First-principles data

Sc₂TaNbO₈ (space group Immm) / DFT-PBEsol / transverse sound velocity v_t of the polycrystalline aggregate 4.025 km s⁻¹ / Debye temperature Θ_D from the average sound velocity 587.7 K
CuAl2-type Ta2Ni (space group I4/mcm), Au substituting for Ni, 1 in 8 / DFT-r2SCAN / ΔE_sub 0.98 eV